{"compound": "ZrSiC2", "space_group": "P63mc", "system": "-0.75% uniaxial strain along [0001]", "method": "MACE-MPA-0 (machine-learned potential)", "cell volume per atom [Å3/atom]": 13}
{"compound": "W7Co", "space_group": "Im-3m", "method": "MACE-MPA-0 (machine-learned potential)", "cell volume per atom [Å3/atom]": 16}